Within r2SCAN, Al₉Ir₃Sc₂ [C2/c] is found to have a Sc 3d projected DOS at the Fermi level (states/eV per Sc atom) of 0.70, an Ir 5d projected DOS at the Fermi level (states/eV per Ir atom) of 0.26 and an Al 3p projected DOS at the Fermi level (states/eV per Al atom) of 0.21. IrFe₃La₄Si₄ [P4̄m2] was studied in r2SCAN, where its La 5d projected DOS at the Fermi level (states/eV per La atom) equals 0.86, its La 4f projected DOS at the Fermi level (states/eV per La atom) equals 0.083, its Fe 3d projected DOS at the Fermi level (states/eV per Fe atom) equals 0.92, its Ir 5d projected DOS at the Fermi level (states/eV per Ir atom) equals 0.16 and its Si 3p projected DOS at the Fermi level (states/eV per Si atom) equals 0.17. Within r2SCAN, CaSr₃ [Pm3̄m] is found to have a Sr 4d projected DOS at the Fermi level (states/eV per Sr atom) of 0.65 and a Ca 3d projected DOS at the Fermi level (states/eV per Ca atom) of 0.42. Au₆CuCr [P4/mmm] was studied in r2SCAN, where its Cr 3d projected DOS at the Fermi level (states/eV per Cr atom) equals 0.25, its Cu 3d projected DOS at the Fermi level (states/eV per Cu atom) equals 0.047 and its Au 5d projected DOS at the Fermi level (states/eV per Au atom) equals 0.095. PtBaSb [P6₃/mmc] was studied in r2SCAN+rVV10, where its Ba 5d projected DOS at the Fermi level (states/eV per Ba atom) equals 0.45, its Pt 5d projected DOS at the Fermi level (states/eV per Pt atom) equals 0.81, its Sb 5s projected DOS at the Fermi level (states/eV per Sb atom) equals 0.029 and its Sb 5p projected DOS at the Fermi level (states/eV per Sb atom) equals 1.24. Within r2SCAN+rVV10, Y3SnSe6 [Cmc21] is found to have an Y 4d projected DOS at the Fermi level (states/eV per Y atom) of 0.080, a Sn 5s projected DOS at the Fermi level (states/eV per Sn atom) of 0.38, a Sn 5p projected DOS at the Fermi level (states/eV per Sn atom) of 0.072 and a Se 4p projected DOS at the Fermi level (states/eV per Se atom) of 0.13. AgZnIn2 [Amm2] was studied in r2SCAN, where its Ag 4d projected DOS at the Fermi level (states/eV per Ag atom) equals 0.044, its Zn 3d projected DOS at the Fermi level (states/eV per Zn atom) equals 0.007, its In 5s projected DOS at the Fermi level (states/eV per In atom) equals 0.11 and its In 5p projected DOS at the Fermi level (states/eV per In atom) equals 0.36. Pd₃Sc₃Ge₂Si [P6̄2m] was studied in r2SCAN, where its Sc 3d projected DOS at the Fermi level (states/eV per Sc atom) equals 0.70, its Pd 4d projected DOS at the Fermi level (states/eV per Pd atom) equals 0.44, its Ge 4s projected DOS at the Fermi level (states/eV per Ge atom) equals 0.024, its Ge 4p projected DOS at the Fermi level (states/eV per Ge atom) equals 0.39 and its Si 3p projected DOS at the Fermi level (states/eV per Si atom) equals 0.59. Within r2SCAN, Fe3Co5 [P4/mmm] is found to have a Fe 3d projected DOS at the Fermi level (states/eV per Fe atom) of 0.58 and a Co 3d projected DOS at the Fermi level (states/eV per Co atom) of 0.70. Sn₄GaCu₃Sr₂ [P4̄m2] was studied in r2SCAN, where its Sr 4d projected DOS at the Fermi level (states/eV per Sr atom) equals 0.29, its Cu 3d projected DOS at the Fermi level (states/eV per Cu atom) equals 0.13, its Ga 4s projected DOS at the Fermi level (states/eV per Ga atom) equals 0.061, its Ga 4p projected DOS at the Fermi level (states/eV per Ga atom) equals 0.15, its Sn 5s projected DOS at the Fermi level (states/eV per Sn atom) equals 0.059 and its Sn 5p projected DOS at the Fermi level (states/eV per Sn atom) equals 0.50. Ni₂Ca₂GeSi [P4mm] was studied in r2SCAN, where its Ca 3d projected DOS at the Fermi level (states/eV per Ca atom) equals 0.48, its Ni 3d projected DOS at the Fermi level (states/eV per Ni atom) equals 0.77, its Ge 4s projected DOS at the Fermi level (states/eV per Ge atom) equals 0.026, its Ge 4p projected DOS at the Fermi level (states/eV per Ge atom) equals 0.56 and its Si 3p projected DOS at the Fermi level (states/eV per Si atom) equals 0.56. Within r2SCAN, Ga₈Ni₃Y₃ [Cm] is found to have an Y 4d projected DOS at the Fermi level (states/eV per Y atom) of 0.58, a Ni 3d projected DOS at the Fermi level (states/eV per Ni atom) of 0.52, a Ga 4s projected DOS at the Fermi level (states/eV per Ga atom) of 0.047 and a Ga 4p projected DOS at the Fermi level (states/eV per Ga atom) of 0.26. CuRu₂Hf₃ [P4/mmm] was studied in r2SCAN, where its Hf 5d projected DOS at the Fermi level (states/eV per Hf atom) equals 0.59, its Ru 4d projected DOS at the Fermi level (states/eV per Ru atom) equals 0.17 and its Cu 3d projected DOS at the Fermi level (states/eV per Cu atom) equals 0.18. Ga₅Ca₆ [Immm] was studied in r2SCAN, where its Ca 3d projected DOS at the Fermi level (states/eV per Ca atom) equals 0.37, its Ga 4s projected DOS at the Fermi level (states/eV per Ga atom) equals 0.046 and its Ga 4p projected DOS at the Fermi level (states/eV per Ga atom) equals 0.76. Within r2SCAN, Al₄IrSr [Cmcm] is found to have a Sr 4d projected DOS at the Fermi level (states/eV per Sr atom) of 0.43, an Ir 5d projected DOS at the Fermi level (states/eV per Ir atom) of 0.32 and an Al 3p projected DOS at the Fermi level (states/eV per Al atom) of 0.32. BaFe2AsP [I4mm] was studied in r2SCAN, where its Ba 5d projected DOS at the Fermi level (states/eV per Ba atom) equals 0.097, its Fe 3d projected DOS at the Fermi level (states/eV per Fe atom) equals 0.14, its As 4s projected DOS at the Fermi level (states/eV per As atom) equals 0.006, its As 4p projected DOS at the Fermi level (states/eV per As atom) equals 0.047 and its P 3p projected DOS at the Fermi level (states/eV per P atom) equals 0.046. Sn₂Mg₂LaCa [P3̄m1] was studied in r2SCAN, where its Ca 3d projected DOS at the Fermi level (states/eV per Ca atom) equals 0.36, its La 5d projected DOS at the Fermi level (states/eV per La atom) equals 1.03, its La 4f projected DOS at the Fermi level (states/eV per La atom) equals 0.071, its Sn 5s projected DOS at the Fermi level (states/eV per Sn atom) equals 0.012 and its Sn 5p projected DOS at the Fermi level (states/eV per Sn atom) equals 0.12. SnV₄Nb [F4̄3m] was studied in r2SCAN, where its Nb 4d projected DOS at the Fermi level (states/eV per Nb atom) equals 1.46, its V 3d projected DOS at the Fermi level (states/eV per V atom) equals 1.52, its Sn 5s projected DOS at the Fermi level (states/eV per Sn atom) equals 0.010 and its Sn 5p projected DOS at the Fermi level (states/eV per Sn atom) equals 0.16. Ga₃Zn₃Ti₂ [Pmmm] was studied in r2SCAN, where its Ti 3d projected DOS at the Fermi level (states/eV per Ti atom) equals 0.81, its Zn 3d projected DOS at the Fermi level (states/eV per Zn atom) equals 0.010, its Ga 4s projected DOS at the Fermi level (states/eV per Ga atom) equals 0.010 and its Ga 4p projected DOS at the Fermi level (states/eV per Ga atom) equals 0.12. Ti₄Cu₃LaO₁₂ [Im3̄] was studied in r2SCAN+U, where its La 5d projected DOS at the Fermi level (states/eV per La atom) equals 0.022, its La 4f projected DOS at the Fermi level (states/eV per La atom) equals 0.006, its Cu 3d projected DOS at the Fermi level (states/eV per Cu atom) equals 1.15, its Ti 3d projected DOS at the Fermi level (states/eV per Ti atom) equals 0.34 and its O 2p projected DOS at the Fermi level (states/eV per O atom) equals 0.079. Pd₂Mg₄GeSi [P6̄m2] was studied in r2SCAN, where its Pd 4d projected DOS at the Fermi level (states/eV per Pd atom) equals 0.16, its Ge 4s projected DOS at the Fermi level (states/eV per Ge atom) equals 0.040, its Ge 4p projected DOS at the Fermi level (states/eV per Ge atom) equals 0.48 and its Si 3p projected DOS at the Fermi level (states/eV per Si atom) equals 0.52. GaPt₈Sr₃ [R3m] was studied in r2SCAN, where its Sr 4d projected DOS at the Fermi level (states/eV per Sr atom) equals 0.14, its Pt 5d projected DOS at the Fermi level (states/eV per Pt atom) equals 0.36, its Ga 4s projected DOS at the Fermi level (states/eV per Ga atom) equals 0.016 and its Ga 4p projected DOS at the Fermi level (states/eV per Ga atom) equals 0.29. Within r2SCAN, CaLaPdAu [Amm2] is found to have a Ca 3d projected DOS at the Fermi level (states/eV per Ca atom) of 0.41, a La 5d projected DOS at the Fermi level (states/eV per La atom) of 1.10, a La 4f projected DOS at the Fermi level (states/eV per La atom) of 0.10, a Pd 4d projected DOS at the Fermi level (states/eV per Pd atom) of 0.091 and an Au 5d projected DOS at the Fermi level (states/eV per Au atom) of 0.046. Within r2SCAN, PuBiCeO₂ [I4mm] is found to have a Ce 5d projected DOS at the Fermi level (states/eV per Ce atom) of 0.13, a Ce 4f projected DOS at the Fermi level (states/eV per Ce atom) of 2.08, a Bi 6s projected DOS at the Fermi level (states/eV per Bi atom) of 0.010, a Bi 6p projected DOS at the Fermi level (states/eV per Bi atom) of 0.57, a Pu 6d projected DOS at the Fermi level (states/eV per Pu atom) of 0.13 and a Pu 5f projected DOS at the Fermi level (states/eV per Pu atom) of 1.41. Within r2SCAN+rVV10, WFeTe₂ [P3m1] is found to have a Fe 3d projected DOS at the Fermi level (states/eV per Fe atom) of 0.024, a W 5d projected DOS at the Fermi level (states/eV per W atom) of 0.005, a Te 5s projected DOS at the Fermi level (states/eV per Te atom) of 0.00 and a Te 5p projected DOS at the Fermi level (states/eV per Te atom) of 0.007. Mg2RhPt5 [Pbam] was studied in r2SCAN, where its Rh 4d projected DOS at the Fermi level (states/eV per Rh atom) equals 1.36 and its Pt 5d projected DOS at the Fermi level (states/eV per Pt atom) equals 0.73. AlNiSc₂ [Pmm2] was studied in r2SCAN, where its Sc 3d projected DOS at the Fermi level (states/eV per Sc atom) equals 0.43, its Ni 3d projected DOS at the Fermi level (states/eV per Ni atom) equals 0.37 and its Al 3p projected DOS at the Fermi level (states/eV per Al atom) equals 0.23. NbBS [P3̄m1] was studied in r2SCAN+rVV10, where its Nb 4d projected DOS at the Fermi level (states/eV per Nb atom) equals 0.44, its B 2p projected DOS at the Fermi level (states/eV per B atom) equals 0.046 and its S 3p projected DOS at the Fermi level (states/eV per S atom) equals 0.097. ScMn3Pt12 [P4/mmm] was studied in r2SCAN, where its Sc 3d projected DOS at the Fermi level (states/eV per Sc atom) equals 0.21, its Mn 3d projected DOS at the Fermi level (states/eV per Mn atom) equals 0.20 and its Pt 5d projected DOS at the Fermi level (states/eV per Pt atom) equals 0.82. Within r2SCAN, Ni₂Ti₄O [Fd3̄m] is found to have a Ti 3d projected DOS at the Fermi level (states/eV per Ti atom) of 0.80, a Ni 3d projected DOS at the Fermi level (states/eV per Ni atom) of 0.49 and an O 2p projected DOS at the Fermi level (states/eV per O atom) of 0.037. OsEu₃O₇ [Cmcm] was studied in r2SCAN, where its Eu 5d projected DOS at the Fermi level (states/eV per Eu atom) equals 0.037, its Eu 4f projected DOS at the Fermi level (states/eV per Eu atom) equals 1.76, its Os 5d projected DOS at the Fermi level (states/eV per Os atom) equals 0.63 and its O 2p projected DOS at the Fermi level (states/eV per O atom) equals 0.17. Within r2SCAN, Fe₂ZrP₂ [P3̄m1] is found to have a Zr 4d projected DOS at the Fermi level (states/eV per Zr atom) of 0.55, a Fe 3d projected DOS at the Fermi level (states/eV per Fe atom) of 1.03 and a P 3p projected DOS at the Fermi level (states/eV per P atom) of 0.12.